Simulation summary

HSE06 predicts that the Nb4SnC2P(11-20) surface (#187) (6.5 Å film) has a calculated band-gap energy of 0.00 eV.